DFT results

In2O3 with an amorphous structure, O atom (bonded to 3 In; 2.79 Å from the defect) at interstitial H (charge +1; as a hydroxyl; nearest metals In at 2.5 Å, In at 2.6 Å, In at 2.7 Å, In at 2.8 Å and In at 3.0 Å); LAK on r2SCAN geometries (remark: such values missed their lab check; a learned potential made the glass); ¹⁷O quadrupolar coupling constant C_Q: 4.38 MHz
amorphous indium gallium zinc oxide with an atomic ratio of In:Ga:Zn = 3:1:2, O atom (bonded to 2 In and 2 Zn; 3.75 Å from the defect) at an O vacancy with one H 4.4 Å away (charge -1; as H on metal; the missing O was bonded to 3 In; the metals nearest to the vacant site are In at 1.5 Å, In at 2.2 Å, Ga at 2.5 Å, In at 2.7 Å and In at 3.5 Å); LAK on r2SCAN geometries (remark: such values missed their lab check; a learned potential made the glass; it may ionize in a larger cell; metals trap two of the electrons, and in HSE06 such forms are almost never as stable as charge +1; includes a lasting rearrangement of the glass); ¹⁷O quadrupolar coupling constant C_Q: -1.08 MHz
Ga2O3 with an amorphous structure, O atom (bonded to 3 Ga; 2.25 Å from the defect) at an O vacancy (charge +2; the missing O was bonded to 3 Ga; nearest metals Ga at 1.9 Å, Ga at 2.2 Å, Ga at 2.9 Å, Ga at 3.0 Å and Ga at 3.2 Å); r²SCAN (remark: such values missed their lab check; a learned potential made the glass; includes a lasting rearrangement of the glass); ¹⁷O quadrupolar coupling constant C_Q: 5.80 MHz; η_Q: 0.36
amorphous indium gallium zinc oxide with an atomic ratio of In:Ga:Zn = 1:4:1, O atom (bonded to 1 In, 1 Ga and 1 Zn; 2.65 Å from the defect) at an O vacancy (charge +2; the missing O was bonded to 1 In and 2 Ga; nearest metals Ga at 2.1 Å, In at 2.1 Å, Ga at 2.6 Å, Ga at 3.0 Å and In at 3.5 Å); HSE06 on r2SCAN geometries (remark: such values missed their lab check; a learned potential made the glass); ¹⁷O quadrupolar coupling constant C_Q: 6.02 MHz
In-Ga-O in the amorphous phase (In:Ga at. ratio 3:1), O atom (bonded to 4 In; to 3 In without the defect; 3.65 Å from the defect) at an O vacancy (charge +2; the missing O was bonded to 3 In and 1 Ga; nearest metals In at 2.0 Å, In at 2.0 Å, Ga at 2.2 Å, In at 2.6 Å and Ga at 3.7 Å); LAK on r2SCAN geometries (remark: such values missed their lab check; a learned potential made the glass; the sign means little, as η is near 1); ¹⁷O quadrupolar coupling constant C_Q: 1.60 MHz
amorphous indium gallium zinc oxide with an atomic ratio of In:Ga:Zn = 1:1:2, O atom (bonded to 2 In and 2 Zn; 3.15 Å from the defect) at interstitial H (charge -1; as H on metal; nearest metals Ga at 1.7 Å, Zn at 1.8 Å, Zn at 2.3 Å, Ga at 2.4 Å and Ga at 3.5 Å); HSE06 on r2SCAN geometries (remark: such values missed their lab check; a learned potential made the glass; usually not the lowest form at this charge); ¹⁷O quadrupolar coupling constant C_Q: -4.67 MHz
amorphous In-Zn oxide (In:Zn = 2:1), O atom (bonded to 3 In at 2.07 to 2.16 Å), defect-free, quenched sample 8; LAK on r2SCAN geometries (remark: such values missed their lab check; a learned potential made the glass); ¹⁷O quadrupolar coupling constant C_Q: 3.37 MHz
amorphous In-Ga-Zn oxide (In:Ga:Zn = 1:2:1), O atom (bonded to 2 In, 1 Ga and 1 Zn; 2.98 Å from the defect) at interstitial H (charge -1; as a hydroxyl; nearest metals In at 2.6 Å, In at 2.6 Å, Ga at 2.7 Å, Ga at 2.8 Å and Ga at 3.0 Å); LAK on r2SCAN geometries (remark: such values missed their lab check; a learned potential made the glass; metals trap two of the electrons, and in HSE06 such forms are almost never as stable as charge +1; includes a lasting rearrangement of the glass); ¹⁷O quadrupolar coupling constant C_Q: -2.29 MHz
amorphous In-Ga-Zn oxide (In:Ga:Zn = 1:1:4), O atom (bonded to 1 In and 3 Zn at 1.96 to 2.19 Å), defect-free, quenched sample 5; LAK on r2SCAN geometries (remark: such values missed their lab check; a learned potential made the glass); ¹⁷O quadrupolar coupling constant C_Q: -1.84 MHz
amorphous In-Zn oxide (In:Zn = 1:2), O atom (bonded to 2 In and 2 Zn at 1.89 to 2.30 Å), defect-free, quenched sample 7; r2SCAN with semicore states (remark: such values missed their lab check; a learned potential made the glass); ¹⁷O quadrupolar coupling constant C_Q: -2.09 MHz
Ga-Zn-O in the amorphous phase (Ga:Zn at. ratio 1:1), O atom (bonded to 3 Ga; 2.69 Å from the defect) at an O vacancy with one H 2.5 Å away (charge -1; as H on metal; the missing O was bonded to 1 Ga and 2 Zn; the metals nearest to the vacant site are Ga at 1.6 Å, Zn at 1.7 Å, Zn at 2.2 Å, Ga at 2.9 Å and Ga at 3.3 Å); LAK on r2SCAN geometries (remark: such values missed their lab check; a learned potential made the glass; metals trap two of the electrons); ¹⁷O quadrupolar coupling constant C_Q: 4.53 MHz
amorphous In-Ga oxide (In:Ga = 2:1), O atom (bonded to 1 In and 2 Ga; 3.35 Å from the defect) at interstitial H (charge +1; as a hydroxyl; nearest metals Ga at 2.6 Å, In at 2.7 Å, In at 2.8 Å, In at 2.8 Å and Ga at 3.1 Å); r²SCAN (remark: such values missed their lab check; a learned potential made the glass); ¹⁷O quadrupolar coupling constant C_Q: 6.09 MHz; η_Q: 0.48
amorphous indium gallium zinc oxide with an atomic ratio of In:Ga:Zn = 3:2:1, O atom (bonded to 3 In and 1 Zn; 2.89 Å from the defect) at interstitial H (charge -1; as H on metal; nearest metals In at 1.8 Å, Ga at 2.4 Å, Ga at 2.9 Å, In at 2.9 Å and Zn at 3.0 Å); r²SCAN (remark: such values missed their lab check; a learned potential made the glass; usually not the lowest form at this charge); ¹⁷O quadrupolar coupling constant C_Q: 4.32 MHz; η_Q: 0.15
Ga-Zn-O in the amorphous phase (Ga:Zn at. ratio 1:5), O atom (bonded to 4 Zn at 1.91 to 2.08 Å), defect-free, quenched sample 5; LAK on r2SCAN geometries (remark: such values missed their lab check; a learned potential made the glass); ¹⁷O quadrupolar coupling constant C_Q: -2.14 MHz
Ga-Zn-O in the amorphous phase (Ga:Zn at. ratio 1:2), O atom (bonded to 1 Ga and 3 Zn; 3.16 Å from the defect) at an O vacancy holding one H (charge -1; as H on metal; the missing O was bonded to 1 Ga and 3 Zn; nearest metals Zn at 1.8 Å, Zn at 1.9 Å, Ga at 2.3 Å, Zn at 2.4 Å and Zn at 3.3 Å); LAK on r2SCAN geometries (remark: such values missed their lab check; a learned potential made the glass; metals trap two of the electrons, and in HSE06 such forms are almost never as stable as charge +1; includes a lasting rearrangement of the glass); ¹⁷O quadrupolar coupling constant C_Q: -3.47 MHz
In-Ga-O in the amorphous phase (In:Ga at. ratio 1:1), O atom (neighbours In at 2.06 Å (which has 5 O), In at 2.10 Å (5 O), In at 2.17 Å (5 O); 2.94 Å from the defect) at interstitial H (charge -1; as H on metal; nearest metals In at 1.8 Å, In at 2.0 Å, Ga at 3.1 Å, Ga at 3.5 Å and Ga at 3.7 Å); HSE06 on r2SCAN geometries (remark: such values missed their lab check; a learned potential made the glass; usually not the lowest form at this charge); ¹⁷O quadrupolar coupling constant C_Q: 3.98 MHz; η_Q: 0.62